First-principles data

When ZrO2 with the monoclinic P21/c structure, Ga acceptors on 6.25% of the cation sublattice, O-site vacancies (1.56%) providing charge compensation (film constrained in plane to the (001) net of the polar phase, biaxially strained by -1%, own lowest-energy orientation, alloy modeled by one Zr30Ga2O63 SQS) is calculated with r2SCAN+rVV10, the mean Born charge of gallium is 3.53 e, the mean Born charge of zirconium is 5.27 e and the mean Born charge of oxygen is -2.62 e. We ran DFT (r2SCAN) on interstitial N at the coincidence interface of tetragonal MoSi2(110) with N-terminated WC-type TaN(0001) (one solute atom per 0.71 nm², matched at 4:9 surface cells, rotated by 0.1°, TaN strained by 2.8% and 2.5%) (remark: not checked against measurements; an idealized interface, with no sites tried inside the TaN) and found that its segregation energy for the energetically preferred site, interstitial solute in bulk MoSi2 as reference (negative = stable segregation) is -3.67 eV. When C2* on mixed Ru/Si-terminated RuSi(110) (CsCl structure) is calculated with rev-vdW-DF2, the Bader charge on the adsorbate (net) is -1.91 e, the ΔWF on adsorption, 0.97 nm² per adsorbate is 0.07 eV and the highest harmonic vibrational frequency of the adsorbate is 1489 cm-1. When dissolved Mo in TiB2 in P6/mmm (rich limits set by the pure elements or spontaneous vacancies, ignoring other compounds) is calculated with optB86b-vdW on r2SCAN geometries (remark: not checked against measurements; may not be converged with the cell's size; this route is in doubt), the Q_int (equilibrium, Ti-rich, from the most stable site) is 11.45 eV and the Q_int (equilibrium, B-rich, from the most stable site) is 14.74 eV. We ran DFT (r2SCAN) on polar Pca2₁ Hf0.5Zr0.5O2 containing La on 6.25% of cation sites together with compensating O-site vacancies on 1.56% of O sites (film constrained in plane to the (111) net of the polar phase, biaxially strained by 0%, own lowest-energy orientation, alloy modeled by one Hf15Zr15La2O63 SQS) (remark: not checked against measurements) and found that its film energy relative to the polar orthorhombic phase (Pca2_1) film is 0.0 meV per formula unit. When arsenic on the silicon site in 4H-SiC in P63mc, hexagonal (defects of charge +1 on quasi-cubic Si sites of the 4H lattice, mean over crystal directions, ignoring scattering by free carriers) is calculated with PBEsol (partly with r2SCAN force constants) + T-matrix and Boltzmann transport (remark: the same calculation in r2SCAN missed its lab check on dopants that give free carriers; the defect's scattering is probably a little low), the defect concentration at which κ_latt(300 K) is 10% below its defect-free value is 6.2e+18 cm⁻³ and the defect concentration at which κ_latt(300 K) is 50% below its defect-free value is 1.1e+20 cm⁻³. When the elementary step BH2I* + * → BHI* + H* on Mo(321) is calculated with rev-vdW-DF2 (remark: not checked against measurements), the ΔE_r (each adsorbed species calculated separately) is 0.09 eV. We ran PBEsol ΔSCF on HSE06 geometries on an O atom (bonded to 3 Hf at 2.06 to 2.25 Å and 1 La at 2.49 Å; 2.5 Å into the amorphous HfO2 from the SiO2/HfO2 interface nearest the channel's lower face) in a stack of La-doped HfO2/SiO2 on Si(001) (remark: atoms' shifts narrowly missed their lab check; one small model of the interface; includes this model's interface dipole) and found that its O 1s BE shift (vs. mean line inside the a-SiO2 on top of the channel) is -1.91 eV, its O 1s ΔBE (initial-state part, ref. mean BE inside a-SiO2 on the top side of the channel) is -0.65 eV and its O 1s final-state shift vs. the mean peak position inside the a-SiO2 on the channel's top face is -1.26 eV. We ran ωB97M-V/SMD//B3LYP-D4 on the aqueous cleavage of the Si-O bond of Si(OH)3-OB(OH)3⁻ (a cluster model of borosilicate glass) by HF with H3O⁺ (extra explicit H2O: 3, etchant: 1 mol/L, preassociated, mechanism: associative) (remark: this method missed its lab check) and found that its free energy of the pre-reaction complex with respect to the isolated reactants at 25 °C is -37.5 kJ/mol, its Gibbs free energy of the first transition state (Si-F bond formation) relative to the separated reactants at 25 °C is 12.7 kJ/mol, its G_rel of the 1st intermediate (adduct, T = 25 °C, referenced to separated reactants) is 0.6 kJ/mol, its relative Gibbs energy of the adduct INT2 (25 °C, separated reactants as zero) is -16.9 kJ/mol, its Gibbs free energy of TS3 (H transfer) relative to the separated reactants at 25 °C is -4.2 kJ/mol and its G(INT3, adduct) − G(separated reactants) at 25 °C is -7.6 kJ/mol. We ran r2SCAN-D4//ωB97X-D3(BJ) on gaseous Rh(C5Me5)(C2H4) (name: (ethylene)(pentamethylcyclopentadienyl)rhodium) (remark: not checked against measurements) and found that its vertical IP is 6.09 eV, its IE_ad is 5.82 eV, its electron affinity (vertical) is 0.39 eV, its adiabatic electron affinity (EA_a) is 0.79 eV and its negative-ion vertical detachment energy is 1.06 eV. We ran r2SCAN+rVV10 on TaF5 adsorbed on hydroxylated anatase TiO2(001) with 4.7 × 10¹⁴ terminal OH per cm² (non-dissociative adsorption, θ = 0.78 nm⁻²) (remark: partly dissociated, with a bond stretched by over 18%; the real surface's reconstruction is left out; a bond of the surface opens) and found that its Bader charge on the adsorbate (net, positive for electron loss) is -0.39 e and its vacuum level shift upon adsorption is -0.11 eV. We ran transition-state theory on optB88-vdW//r2SCAN+rVV10 on tetrakis(dimethylamido)hafnium adsorbed on a full inhibitor layer of benzotriazole (bound by benzotriazole + NH2* → C6H4N3* + NH3; 3.4 per nm²), less one molecule per cell, on amorphous Si3N4 with 4.3 NH2 and 4.3 NH per nm² (1.16 nm² cell, gas at 10 Pa) (remark: not checked against measurements; one patch of a glass that a learned potential made; the slab has a lower form; with estimated vibrations) and found that its log10 θ_eq of the intact molecule at 250 °C, neglecting reactions is -2.8. We ran DFT (r2SCAN) on single hydrogen atom at an oxygen vacancy site in a-In2O3 (mean across sites) (remark: a learned potential made the glass; not checked against measurements; only 7 of 21 sites gave a value; leaves out levels buried in the valence band, so may be too shallow; some of its traps are shallow in r2SCAN, and may ionise in a larger cell) and found that its filled KS defect level vs. CBM, q = -1 is 0.08 eV. We ran PBEsol + non-self-consistent spin-orbit coupling on rescaled r2SCAN geometries on an isolated [100] wire in vacuum, 1.47 nm in diameter, of cubic RuAl in Pm-3m, cubic (wire stoichiometry Al19Ru19, 38 atoms in the 1D unit cell, temperature 300 K, axial current flow) (remark: not checked against measurements; functionals differ widely on its moments; the k-mesh may miscount a channel) and found that its ballistic conductance at E − E_F = -0.2 eV is 23.6 G₀, its ballistic conductance at E − E_F = -0.1 eV is 24.2 G₀, its ballistic conductance at E − E_F = +0.1 eV is 20.0 G₀ and its ballistic conductance at E − E_F = +0.2 eV is 20.6 G₀. We ran LDA on r2SCAN geometries on slip by 1/6[11-2] on (111) in Si in Fd-3m (in the glide set, under 2% compressive biaxial strain in the plane) (remark: not checked against measurements) and found that its unstable SFE with out-of-plane relaxation only is 1826 mJ/m² and its generalised stacking fault energy at complete slip, with relaxation restricted to the normal direction is 11.0 mJ/m². When tin on the boron site in freestanding monolayer h-BN is calculated with r2SCAN+rVV10 + SOC (remark: the conduction band edge is a weakly bound state; such values missed their lab check), the (0/-1) acceptor level below the conduction band is 3.19 eV.